## Sr<sub>2</sub>FeTiO<sub>6</sub> [C2/m, No. 12]
DFT (r2SCAN) results
calculated density: 5.05 g/cc
energy relative to competing phases: 41 meV/atom
atomization energy per atom: 5.83 eV atom⁻¹

## AlHSe [P2<sub>1</sub>/c, No. 14]
r2SCAN+rVV10 results
heat of formation: -0.57 eV atom⁻¹

## pyrite-type SnO2 [Pa-3]
DFT (PBE) results
heat of formation: -1.51 eV atom⁻¹
experiment: SnO2 (rutile, P42/mnm): formation enthalpy -138.8 kcal/mol

## ordered Cs<sub>0.5</sub>Rb<sub>0.5</sub>Cl [R-3m, No. 166]
DFT (PBE) results
calculated density: 2.94 g/cc
energy relative to competing phases: 3 meV/atom
atomization energy per atom: 3.08 eV atom⁻¹

## Rb5I4Br [P-6m2]
the RPA on the volume (on PBEsol's orbitals) results
RPA equilibrium volume: 46.91 Å³/atom

## Na<sub>2</sub>PtH<sub>6</sub> [Fm-3m, No. 225]
hybrid DFT (HSE06) results
calculated E<sub>gap</sub>: 4.61 eV

## LiMgAlH6 [P321]
an optimally tuned hybrid (PBE-based) results
calculated optimally tuned hybrid-functional separation between the lowest direct gap and the fundamental gap: 0.23 eV
tuned short-range exact-exchange admixture: 44.5 %
Wannier spread Ω of the orbital used for tuning: 1.17 Å²

## SrCr<sub>3</sub>O<sub>4</sub> [Pm-3n, No. 223]
DFT (r2SCAN) results
largest local moment: 2.81 μB
saturation magnetic polarisation J<sub>s</sub>: 0.00 T
energy by which FM order is favored over the best competing order: -316 meV per magnetic atom